amorphous Al2O3 surface at a coverage of 7.2 OH per nm², Cl atom (in Cl3Hf; bonded to Hf, and to Al of the surface) of the adsorbed product of the step O-H* + HfCl4 → O-HfCl3* + HCl, surface concentration Γ = 0.90 nm⁻² | HSE06 ΔSCF on r²SCAN+rVV10 geometries (remark: not checked against measurements; one small patch, and a learned potential made the glass; the surface is metastable, as it has a lower form; the product may have lower forms) | core-level Cl 2p3/2 binding-energy shift (relative to Cl bonded to Hf in gaseous HfCl4): -2.53 eV
clean (100) surface of silicon with p(2×2) ordering of buckled dimers, Cl atom (bonded to Si of the surface; one of 2 alike) of reacted SOCl2 (split into OS (on Si) and 2 × Cl (on Si)), surface concentration Γ = 0.85 nm⁻² | r²SCAN ΔSCF on r²SCAN+rVV10 geometries (remark: not checked against measurements; other products may be lower) | core-level Cl 2p3/2 binding-energy shift (relative to Cl bonded to S in gaseous SOCl2): -2.49 eV | initial-state part of the Cl 2p3/2 shift (relative to Cl bonded to S in gaseous SOCl2): -0.84 eV | final-state (screening) part of the Cl 2p3/2 shift (relative to Cl bonded to S in gaseous SOCl2): -1.65 eV
amorphous InGaZnO4 with 6.9 OH per nm², Cl atom (bonded to Ta, and to In of the surface) of intact adsorbed TaCl5, coverage 0.86 per nm² | HSE06 ΔSCF on r²SCAN+rVV10 geometries (remark: not checked against measurements; one small patch, and a learned potential made the glass; the surface is metastable, as it has a lower form; at best metastable, as a reacted form is lower; a bond of the surface opens) | core-level Cl 2p3/2 binding-energy shift (relative to Cl bonded to Ta in gaseous TaCl5, 2.27 Å from its heavy neighbour): -2.52 eV
bare (100) face of TiN, Cl atom (bonded to Mo, and to Ti of the surface; one of 4 alike) of intact adsorbed MoCl5, surface concentration Γ = 0.86 nm⁻² | RPBE ΔSCF on r²SCAN+rVV10 geometries (remark: not checked against measurements; may be in another magnetic state) | core-level Cl 2p3/2 binding-energy shift (relative to Cl bonded to H in gaseous HCl, after adding the adsorbate-free surface's work function): -6.10 eV
clean Cu(111), Cl atom (in Cl4Mo; bonded to Mo, and to 2 Cu of the surface; one of 2 alike) of the adsorbed product of the step MoCl5 → MoCl4* + Cl*, surface concentration Γ = 1.14 nm⁻² | r²SCAN ΔSCF on r²SCAN+rVV10 geometries (remark: not checked against measurements; the product may have lower forms) | core-level Cl 2p3/2 binding-energy shift (relative to Cl bonded to H in gaseous HCl, after adding the adsorbate-free surface's work function): -4.08 eV | initial-state part of the Cl 2p3/2 shift (relative to Cl bonded to H in gaseous HCl, after adding the adsorbate-free surface's work function): 0.14 eV | final-state (screening) part of the Cl 2p3/2 shift (relative to Cl bonded to H in gaseous HCl, after adding the adsorbate-free surface's work function): -4.22 eV
bare, unpassivated (-111) surface of the monoclinic polymorph of ZrO2, Cl atom (bonded to Zr of the surface) of reacted Si2Cl6 (split into Cl4Si2 (on O and Zr) and 2 × Cl (on Zr)), surface concentration Γ = 0.75 nm⁻² | PBEsol ΔSCF on r²SCAN+rVV10 geometries (remark: not checked against measurements; other products may be lower) | core-level Cl 2p3/2 binding-energy shift (relative to Cl bonded to Si in gaseous Si2Cl6): -3.35 eV
bare, unpassivated (-111) surface of the monoclinic polymorph of HfO2, Cl atom (in Cl2Hf; bonded to Hf) of the adsorbed product of the step HfCl3* → HfCl2* + Cl* (earlier: HfCl4 dissociates at its bond to Cl), surface concentration Γ = 0.76 nm⁻² | PBEsol ΔSCF on r²SCAN+rVV10 geometries (remark: not checked against measurements; the product may have lower forms) | core-level Cl 2p3/2 binding-energy shift (relative to Cl bonded to Hf in gaseous HfCl4): -2.27 eV
bare (10-10) face of AlN, Cl atom (bonded to Zr, and to Al of the surface; one of 4 alike) of intact adsorbed ZrCl4, surface concentration Γ = 1.08 nm⁻² | r²SCAN ΔSCF on r²SCAN+rVV10 geometries (remark: not checked against measurements) | core-level Cl 2p3/2 binding-energy shift (relative to Cl bonded to Zr in gaseous ZrCl4): -1.60 eV | initial-state part of the Cl 2p3/2 shift (relative to Cl bonded to Zr in gaseous ZrCl4): -0.42 eV | final-state (screening) part of the Cl 2p3/2 shift (relative to Cl bonded to Zr in gaseous ZrCl4): -1.18 eV
Ru(0001) with a quarter monolayer of atomic oxygen adsorbed at hcp hollows in a (2×2) arrangement, Cl atom (in C2H6ClSi; bonded to Si, and to Ru of the surface) of reacted SiMe2Cl2 (split into C2H6ClSi (on O and Ru) and Cl (on Ru)), surface concentration Γ = 0.99 nm⁻² | RPBE ΔSCF on r²SCAN+rVV10 geometries (remark: not checked against measurements; other products may be lower) | core-level Cl 2p3/2 binding-energy shift (relative to Cl bonded to Si in gaseous SiMe2Cl2, after adding the adsorbate-free surface's work function): -1.16 eV
clean Co(0001), Cl atom (in Cl3Hf; bonded to Hf; one of 2 alike) of the adsorbed product of the step HfCl4 → HfCl3* + Cl*, surface concentration Γ = 1.19 nm⁻² | r²SCAN ΔSCF on r²SCAN+rVV10 geometries (remark: not checked against measurements; the product may have lower forms) | core-level Cl 2p3/2 binding-energy shift (relative to Cl bonded to Hf in gaseous HfCl4, after adding the adsorbate-free surface's work function): -2.36 eV | initial-state part of the Cl 2p3/2 shift (relative to Cl bonded to Hf in gaseous HfCl4, after adding the adsorbate-free surface's work function): -0.05 eV | final-state (screening) part of the Cl 2p3/2 shift (relative to Cl bonded to Hf in gaseous HfCl4, after adding the adsorbate-free surface's work function): -2.31 eV
bare Ir(111), Cl atom (bonded to Zr, and to Ir of the surface; one of 3 alike) of intact adsorbed ZrCl4, coverage 0.98 per nm² | r²SCAN ΔSCF on r²SCAN+rVV10 geometries (remark: not checked against measurements) | core-level Cl 2p3/2 binding-energy shift (relative to Cl bonded to Zr in gaseous ZrCl4, after adding the adsorbate-free surface's work function): -2.18 eV | initial-state part of the Cl 2p3/2 shift (relative to Cl bonded to Zr in gaseous ZrCl4, after adding the adsorbate-free surface's work function): 0.46 eV | final-state (screening) part of the Cl 2p3/2 shift (relative to Cl bonded to Zr in gaseous ZrCl4, after adding the adsorbate-free surface's work function): -2.64 eV
clean Mo(110), Cl atom (bonded to 3 Mo of the surface; one of 3 alike) of reacted InCl3 (split into In (on Mo) and 3 × Cl (on Mo)), surface concentration Γ = 0.89 nm⁻² | RPBE ΔSCF on r²SCAN+rVV10 geometries (remark: not checked against measurements; other products may be lower) | core-level Cl 2p3/2 binding-energy shift (relative to Cl bonded to In in gaseous InCl3, after adding the adsorbate-free surface's work function): -2.01 eV
(101)-oriented α-cristobalite SiO2 with a single-silanol surface concentration of 4.9 × 10¹⁴ cm⁻², Cl atom (in Cl3H2HfO3Zr; bonded to Hf; accepting an H bond from O; one of 3 alike) of the adsorbed product of the step Zr-O-H* + HfCl4 → Zr-O-HfCl3* + HCl (earlier: ZrCl4 binds at O-H and loses Cl as HCl, then H2O replaces the grafted group's Cl with OH, releasing HCl (three times)), surface concentration Γ = 0.61 nm⁻² | PBEsol ΔSCF on r²SCAN+rVV10 geometries (remark: not checked against measurements; the product may have lower forms) | core-level Cl 2p3/2 binding-energy shift (relative to Cl bonded to Hf in gaseous HfCl4): -1.42 eV
bare β-Si3N4(0001), Cl atom (bonded to B, and to Si of the surface; one of 3 alike) of intact adsorbed BCl3, coverage 0.67 per nm² | r²SCAN ΔSCF on r²SCAN+rVV10 geometries (remark: not checked against measurements; the surface is metastable, as it has a lower form; at best metastable, as a reacted form is lower) | core-level Cl 2p3/2 binding-energy shift (relative to Cl bonded to B in gaseous BCl3): -0.16 eV | initial-state part of the Cl 2p3/2 shift (relative to Cl bonded to B in gaseous BCl3): 1.61 eV | final-state (screening) part of the Cl 2p3/2 shift (relative to Cl bonded to B in gaseous BCl3): -1.77 eV
bare, distorted (100) surface of cubic TaN, Cl atom (bonded to Ta of the surface; one of 4 alike) of reacted SiCl4 (split into Si (on N) and 4 × Cl (on Ta)), surface concentration Γ = 0.65 nm⁻² | PBEsol ΔSCF on r²SCAN+rVV10 geometries (remark: not checked against measurements; the thin slab distorts; the surface is metastable, as it has a lower form; the slab is probably too thin, so it may be 0.4 eV off; other products may be lower) | core-level Cl 2p3/2 binding-energy shift (relative to Cl bonded to Si in gaseous SiCl4, after adding the adsorbate-free surface's work function): -4.35 eV
Si0.5Ge0.5(100)-(2×1), with one H on each dimer atom, Cl atom (in Cl2HMoO; bonded to Mo; one of 2 alike) of reacted MoO2Cl2 (split into Cl2HMoO (with H from the slab, on Ge) and O (on Si)), coverage 0.82 per nm² | PBEsol ΔSCF on r²SCAN+rVV10 geometries (remark: not checked against measurements; one random arrangement of the alloy; other products may be lower; less sure, as electrons probably drifted into a level that the hole pulls down) | core-level Cl 2p3/2 binding-energy shift (relative to Cl bonded to Mo in gaseous MoO2Cl2): -2.73 eV
bare (110) face of RuAl, Cl atom (bonded to Al and 2 Ru of the surface) of reacted BCl3 (split into BCl2 (on Ru) and Cl (on Al and Ru)), surface concentration Γ = 1.00 nm⁻² | r²SCAN ΔSCF on r²SCAN+rVV10 geometries (remark: not checked against measurements; other products may be lower) | core-level Cl 2p3/2 binding-energy shift (relative to Cl bonded to B in gaseous BCl3, after adding the adsorbate-free surface's work function): -3.27 eV | initial-state part of the Cl 2p3/2 shift (relative to Cl bonded to B in gaseous BCl3, after adding the adsorbate-free surface's work function): 0.20 eV | final-state (screening) part of the Cl 2p3/2 shift (relative to Cl bonded to B in gaseous BCl3, after adding the adsorbate-free surface's work function): -3.47 eV
bare, unpassivated NiSi(010) (space group No. 62, Pnma setting, b shortest), Cl atom (in Cl2Ge; bonded to Ge, and to Si of the surface) of reacted GeCl4 (split into Cl3Ge (on Ni and Si) and Cl (on Si)), surface concentration Γ = 0.89 nm⁻² | r²SCAN ΔSCF on r²SCAN+rVV10 geometries (remark: not checked against measurements; the thin slab distorts; the surface is metastable, as it has a lower form; other products may be lower) | core-level Cl 2p3/2 binding-energy shift (relative to Cl bonded to Ge in gaseous GeCl4, after adding the adsorbate-free surface's work function): -2.66 eV | initial-state part of the Cl 2p3/2 shift (relative to Cl bonded to Ge in gaseous GeCl4, after adding the adsorbate-free surface's work function): 0.15 eV | final-state (screening) part of the Cl 2p3/2 shift (relative to Cl bonded to Ge in gaseous GeCl4, after adding the adsorbate-free surface's work function): -2.81 eV
clean Rh(111), Cl atom (in Cl3Hf; bonded to Hf) of the adsorbed product of the step HfCl4 → HfCl3* + Cl*, surface concentration Γ = 1.01 nm⁻² | RPBE ΔSCF on r²SCAN+rVV10 geometries (remark: not checked against measurements; the product may have lower forms) | core-level Cl 2p3/2 binding-energy shift (relative to Cl bonded to Hf in gaseous HfCl4, after adding the adsorbate-free surface's work function): -2.51 eV
bare C54-TiSi2(001), Cl atom (bonded to Ti and Si of the surface) of reacted Si2Cl6 (split into Cl2Si2 (on Si and Ti), 3 × Cl (on Ti) and Cl (on Si and Ti)), coverage 0.64 per nm² | RPBE ΔSCF on r²SCAN+rVV10 geometries (remark: not checked against measurements; the thin slab distorts; the surface is metastable, as it has a lower form; other products may be lower) | core-level Cl 2p3/2 binding-energy shift (relative to Cl bonded to Si in gaseous Si2Cl6, after adding the adsorbate-free surface's work function): -4.33 eV
clean Si-Co-Si trilayer-terminated CoSi2(111), Cl atom (bonded to Ta; Cl-Ta 2.36 Å) of intact adsorbed TaCl5, surface concentration Γ = 0.91 nm⁻² | PBEsol ΔSCF on r²SCAN+rVV10 geometries (remark: not checked against measurements; at best metastable, as a reacted form is lower; a charge-transfer final state, so the main line may lie higher) | core-level Cl 2p3/2 binding-energy shift (relative to Cl bonded to Ta in gaseous TaCl5, 2.27 Å from its heavy neighbour, after adding the adsorbate-free surface's work function): -3.19 eV
bare NiAl(110), Cl atom (bonded to Al and 2 Ni of the surface) of reacted Si2Cl6 (split into Cl5Si2 (on Ni) and Cl (on Al and Ni)), coverage 1.08 per nm² | PBEsol ΔSCF on r²SCAN+rVV10 geometries (remark: not checked against measurements; other products may be lower) | core-level Cl 2p3/2 binding-energy shift (relative to Cl bonded to Si in gaseous Si2Cl6, after adding the adsorbate-free surface's work function): -2.61 eV